Calculated properties

Sr3Al2As4 (strontium aluminum arsenide) [C2/c] | hybrid DFT (HSE06) | theoretical band gap: 1.78 eV
Hg2SnSiP4 [I-4] | r²SCANh | theoretical band gap: 1.29 eV
ZnInGaS4 [I-4] | DFT (r2SCAN) | theoretical band gap: 2.46 eV
calcium pyrotantalate (Ca2Ta2O7) [Fd-3m] | hybrid DFT (HSE06) | theoretical band gap: 3.78 eV